DFT results

According to HSE06, the H interstitial in rutile (TiO2) (spin magnetic moments of 0 and 1 μB in charge states +1 and 0, respectively) (remark: depends on the cell's size; the host also self-traps holes; such values missed their lab check) has a spectral width of the emission at T = 0 K (h⁺ capture, initial q = 0) of 0.49 eV. At the DD-r2SCAN level, a S dopant on an O site neighboring a Sn dopant on a Si site in alpha-quartz SiO2 (P3_221) (spin-polarized, total moment 1 μB at charge state +3 and 0 μB at charge state +2, not the lowest-energy structure but a metastable one at charge state +3) (remark: it has rearranged away from the named sites; one charge is never the lowest (negative U); an unsure charge correction; such values missed their lab check) shows a FWHM at 0 K of the luminescence from electron capture by a centre of charge +3 of 0.61 eV. According to r²SCAN, substitutional Al neighboring the C interstitial in c-Si (spin-polarized, total moment 1 μB at charge state 0 and 0 μB at charge state -1, not the lowest-energy structure but a metastable one at charge state 0) (remark: such values missed their lab check) has a FWHM at 0 K of the luminescence from electron capture by a centre of charge 0 of 0.12 eV and a spectral width of the emission at T = 0 K (h⁺ capture, initial q = -1) of 0.12 eV. According to DD-r2SCAN, Pb on Mg's site in MgO (Fm-3m) (net spin 1 μB at charge +1 and 0 μB at charge 0) (remark: such values missed their lab check) has a FWHM at 0 K of the luminescence from electron capture by a centre of charge +1 of 0.80 eV and a spectral width of the emission at T = 0 K (h⁺ capture, initial q = 0) of 0.73 eV. At the HSE06 level, a S dopant on a C site neighboring the N interstitial in 4H-SiC (at a hexagonal (h) C lattice site, total spin moment 1 μB in the 0 charge state and 0 μB in the -1 charge state, a metastable rather than ground state in the 0 charge state) (remark: one charge is never the lowest (negative U); such values missed their lab check) shows a FWHM at 0 K of the luminescence from electron capture by a centre of charge 0 of 0.51 eV and a spectral width of the emission at T = 0 K (h⁺ capture, initial q = -1) of 0.39 eV. According to HISS, Mn on Al's site in wurtzite AlN (P63mc) (net spin 4 μB at charge 0 and 5 μB at charge -1) (remark: such values missed their lab check) has a FWHM at 0 K of the luminescence from electron capture by a centre of charge 0 of 0.66 eV and a spectral width of the emission at T = 0 K (h⁺ capture, initial q = -1) of 0.57 eV. According to DD-r2SCAN, an Au dopant on a Ga site in CuAu-type In0.5Ga0.5As (spin magnetic moments of 0 and 1 μB in charge states 0 and -1, respectively) (remark: the spin is unsure; such values missed their lab check) has a FWHM at 0 K of the luminescence from electron capture by a centre of charge 0 of 0.08 eV and a spectral width of the emission at T = 0 K (h⁺ capture, initial q = -1) of 0.08 eV. At the DD-r2SCAN level, a Pd dopant on a Cd site in sphalerite-type CdTe (spin magnetic moments of 3 and 2 μB in charge states +1 and 0, respectively) (remark: such values missed their lab check) shows a FWHM at 0 K of the luminescence from electron capture by a centre of charge +1 of 0.09 eV. According to HSE06, a C dopant on an O site in ordered Hf0.5Zr0.5O2 (Pc) (2Hf+2Zr-coordinated O site (mean 2.19 Å), net spin polarization 1 μB in the +3 charge state and 0 μB in the +2 charge state) (remark: it has rearranged away from the named sites; such values missed their lab check) has a FWHM at 0 K of the luminescence from electron capture by a centre of charge +3 of 0.49 eV. At the HISS level, a C dopant on a Si site neighboring a N-site vacancy in β-Si3N4 (on N bonded to 3 Si at 1.74 Å on average, magnetization 0 μB per cell at charge -1 and 1 μB per cell at charge -2, not the lowest-energy form at charge -2) (remark: such values missed their lab check) shows a spectral width of the emission at T = 0 K (h⁺ capture, initial q = -2) of 0.61 eV. At the HISS level, a Ca dopant on a Ga site neighboring a Ga-site vacancy in monoclinic Ga2O3 (4-fold O-coordinated Ga site (mean distance 1.84 Å) and 6-fold O-coordinated Ga site (mean distance 2.00 Å), total magnetic moment 1 μB for q = -1 and 0 μB for q = -2) (remark: one charge is never the lowest (negative U); the host also self-traps holes; such values missed their lab check) shows a spectral width of the emission at T = 0 K (h⁺ capture, initial q = -2) of 0.62 eV. At the HISS level, Ir on Zr's site in monoclinic ZrO2 (P21/c) (net spin 1 μB at charge -2 and 0 μB at charge -3) (remark: one charge is never the lowest (negative U); the host also self-traps holes; such values missed their lab check) shows a spectral width of the emission at T = 0 K (h⁺ capture, initial q = -3) of 0.47 eV. According to DD-r2SCAN, a N dopant on an O site in θ-Al2O3 (C2/m) (on O bonded to 3 Al at 1.79 Å on average, magnetization 1 μB per cell at charge 0 and 0 μB per cell at charge -1, not the lowest-energy form at charge -1) (remark: such values missed their lab check) has a FWHM at 0 K of the luminescence from electron capture by a centre of charge 0 of 0.78 eV and a spectral width of the emission at T = 0 K (h⁺ capture, initial q = -1) of 0.77 eV. At the HSE06 level, a Sn dopant on a Hf site neighboring the H interstitial in monoclinic HfO2 (spin magnetic moments of 0 and 1 μB in charge states +1 and 0, respectively) (remark: one charge is never the lowest (negative U); the host also self-traps holes; such values missed their lab check) shows a spectral width of the emission at T = 0 K (h⁺ capture, initial q = 0) of 0.62 eV. At the DD-r2SCAN level, Tc on Ga's site in zinc-blende GaAs (F-43m) (net spin 1 μB at charge +1 and 0 μB at charge 0) (remark: such values missed their lab check) shows a FWHM at 0 K of the luminescence from electron capture by a centre of charge +1 of 0.10 eV and a spectral width of the emission at T = 0 K (h⁺ capture, initial q = 0) of 0.09 eV. According to DD-r2SCAN, Hf on In's site next to a vacancy of Ga in InGaZnO4 (P2/m) (with its cations ordered, on the In site with 6 O neighbours at a mean 2.19 Å, net spin 0 μB at charge +2 and 1 μB at charge +1, in a metastable form at charge +2 and +1) (remark: the same atoms are lower as another defect; the spin is unsure; may be a broken-symmetry spin state; such values missed their lab check) has a FWHM at 0 K of the luminescence from electron capture by a centre of charge +2 of 0.49 eV.